DFT results

(001) orthorhombic In2PdSc surface (Cmcm), film 7.3 angstroms in thickness | HSE12s (remark: doubtful: it includes the strain energy of another functional's geometry) | specific surface energy 1.35 J/m²
Ti2V2CN3 (R-3m), (11-20) surface, 4.4 Å film | hybrid DFT (HSE06) (remark: doubtful: it includes the strain energy of another functional's geometry) | specific surface energy 2.83 J/m²
(11-20) rhombohedral ZnCo3 surface (R-3m), film 7.5 angstroms in thickness | DFT-PBEsol | specific surface energy 2.32 J/m²
(11-20) rhombohedral InScO surface (R-3m), film 10.3 angstroms in thickness | hybrid DFT (HSE06) (remark: doubtful: it includes the strain energy of another functional's geometry) | specific surface energy 0.89 J/m²
(010) orthorhombic AgAu4Pt surface (Cmc21), film 14.8 angstroms in thickness | r2SCAN+SOC (remark: doubtful: it includes the strain energy of another functional's geometry) | specific surface energy 1.05 J/m²
(001) triclinic CuSrO4 surface (P-1), film 18.4 angstroms in thickness | LDA+U (remark: doubtful: it includes the strain energy of another functional's geometry) | specific surface energy 0.90 J/m²
(010) monoclinic SnSr2O2S2 surface (C2/m), film 5.7 angstroms in thickness | r2SCAN+D3(BJ) | specific surface energy 1.05 J/m²
(100) tetragonal TaZrSi surface (P4/nmm), film 5.7 angstroms in thickness | PET-MAD-S 1.6 (machine-learned potential) | specific surface energy 2.47 J/m²
(11-20) rhombohedral Ga5PAs3Sb surface (R3m), film 4.0 angstroms in thickness | HISS (remark: doubtful: it includes the strain energy of another functional's geometry) | specific surface energy 0.54 J/m²
(101) tetragonal AlTi5Sb2 surface (I4/mcm), film 9.2 angstroms in thickness | DFT-PBEsol | specific surface energy 1.76 J/m²
V2AlN (R-3m), (11-20) surface, 5.7 Å film | PET-OMat-S (machine-learned potential) | specific surface energy 2.17 J/m²
(11-20) hexagonal Ga2PdPtZr2 surface (P-6m2), film 6.7 angstroms in thickness | MACE-MPA-0 (machine-learned potential) | specific surface energy 1.61 J/m²
(10-10) hexagonal Al3MnSc3Si2 surface (P-62m), film 5.7 angstroms in thickness | DFT-PBEsol (remark: not the ground state) | specific surface energy 1.71 J/m²
Co2ZnAl3 (P4/mmm), (101) surface, 5.5 Å film | hybrid DFT (HSE06) (remark: doubtful: it includes the strain energy of another functional's geometry) | specific surface energy 1.79 J/m²
(10-10) hexagonal AlNiGd surface (P-62m), film 17.7 angstroms in thickness | hybrid DFT (HSE06) (remark: doubtful: it includes the strain energy of another functional's geometry) | specific surface energy 1.45 J/m²
(11-20) trigonal In2NiPt3La2 surface (P3m1), film 4.6 angstroms in thickness | DFT-PBEsol | specific surface energy 1.07 J/m²
CaRuCoSi2 (I-4m2), (100) surface, 6.0 Å film | PET-OMat-S (machine-learned potential) | specific surface energy 1.82 J/m²
(100) monoclinic Zn6Au2Pd surface (C2/m), film 16.7 angstroms in thickness | hybrid DFT (HSE06) (remark: doubtful: it includes the strain energy of another functional's geometry) | specific surface energy 1.21 J/m²
(110) orthorhombic Hg2SnCdSe4 surface (Pmn21), film 11.4 angstroms in thickness | hybrid DFT (HSE06) | specific surface energy 0.06 J/m²
(100) tetragonal In2Au2Ca surface (I4/mmm), film 4.3 angstroms in thickness | HISS (remark: doubtful: it includes the strain energy of another functional's geometry) | specific surface energy 0.79 J/m²
Cu2ZnSiS3Se (Cm), (010) surface, 3.7 Å film | hybrid DFT (HSE06) | specific surface energy 0.45 J/m²
(100) orthorhombic MgCa2Se3 surface (Immm), film 8.1 angstroms in thickness | DFT (r2SCAN) | specific surface energy 0.83 J/m²
(010) monoclinic Ga2Sr2Ge surface (C2/m), film 6.3 angstroms in thickness | hybrid DFT (HSE06) (remark: doubtful: it includes the strain energy of another functional's geometry) | specific surface energy 0.74 J/m²
YbMn2Ge2 (I4/mmm), (100) surface, 7.8 Å film | PET-OMat-S (machine-learned potential) | specific surface energy 1.63 J/m²
(11-20) hexagonal CuNiTa surface (P-6m2), film 6.2 angstroms in thickness | rMS-RPBEl (remark: doubtful: it includes the strain energy of another functional's geometry) | specific surface energy 2.57 J/m²
(110) L21 AlCo2Mn surface, film 8.0 angstroms in thickness | DFT (r2SCAN) (remark: doubtful) | specific surface energy 2.36 J/m²
(11-20) rhombohedral CaSrBa2 surface (R3m), film 4.2 angstroms in thickness | DFT (r2SCAN) (remark: doubtful: the cells may differ in a second way, such as a distortion that only some of them made, so their differences needn't come from the stated change) | specific surface energy 0.39 J/m²
(110) tetragonal NiK2O2 surface (I4/mmm), film 8.3 angstroms in thickness | HISS (remark: doubtful: it includes the strain energy of another functional's geometry) | specific surface energy 0.20 J/m²
Co5Cu2 (Immm), (100) surface, 6.2 Å film | BEEF-vdW (remark: doubtful: it includes the strain energy of another functional's geometry) | specific surface energy 2.16 J/m²
BaPtAl2 (R3m), (11-20) surface, 6.5 Å film | rMS-RPBEl (remark: doubtful: it includes the strain energy of another functional's geometry) | specific surface energy 0.81 J/m²
(110) tetragonal RuCrNb2 surface (P4/mmm), film 6.6 angstroms in thickness | WC (remark: doubtful: it includes the strain energy of another functional's geometry) | specific surface energy 2.98 J/m²
(001) monoclinic PdIrSr4 surface (C2/c), film 12.8 angstroms in thickness | DFT-PBEsol | specific surface energy 0.46 J/m²